Task: estimate the DFT-HSE06 result for a gold-for-silicon substitution in beta-Si3N4 (P63/m, no. 176) (charge 0, spin 1/2, about C1 symmetry, nucleus: N with 2 Si at 1.73 to 1.74 Å and 1 Au at 2.05 Å, 3.05 Å from the atom with the most spin) (remark: the ground state is unsure; the sign means little, as η is near 1).
Answer: ¹⁴N quadrupole coupling constant e²qQ/h 4.66 MHz and quadrupole asymmetry parameter 0.92